Calculated properties

| Crystal | Symmetry | Case | Theory | Result |
|---|---|---|---|---|
| tetragonal Sr5As2OS(101) slab | P4/mmm, tetragonal | terminated by a half layer of Sr2O, with Sr beneath, from the bulk band edges | HSE | ionization potential 2.5 eV |
| diamond cubic Si | Fd-3m | Ge on Si's site next to P on Si's site | r²SCAN | binding energy of the complex ((Ge_Si–P_Si)^+ from Ge_Si^0 + P_Si^+, positive means attraction) -0.01 eV |
| monoclinic CdC4N2H4Cl2 | C2/m, monoclinic | H-site vacancy, in equilibrium with the host's decomposition products | r²SCAN+rVV10 with HSE06 band edges | formation energy (charge +1, Fermi level at VBM) -0.51 eV; formation energy (charge 0, Fermi level at VBM) 1.99 eV; formation energy (charge -1, Fermi level at VBM) 5.53 eV |
| monoclinic Ge7Si9(001) slab | Pm, monoclinic | Ge2Si2-terminated, with GeSi3, Ge3Si, GeSi3, Ge2Si2 and GeSi3 beneath | r²SCAN | vacuum work function 5.0 eV |